DFT results

1. dissociative electron capture by gaseous MoOCl(NH₂) to form the MoOCl⁻ anion and neutral NH₂: PBE0-D3(BJ)//ωB97X-D3(BJ) (remark: not checked against measurements; a ground state's spin is unsure) 0 K thermochemical limit for the reaction 2.36 eV
2. surface-hydroxylated (0001) α-Al₂O₃ (areal density of bridging OH = 15.3 nm⁻²), C atom (bonded to H and 2 C; one of 5 alike) of intact adsorbed MgCp2, coverage = 0.73/nm2: HSE06 ΔSCF on r2SCAN+rVV10 geometries (remark: its lab check passed, but had no case like this; partly dissociated, with a bond stretched by over 18%) C 1s BE (vs. E_vac of the adsorbate-free surface, one-point calibration to experiment) 287.19 eV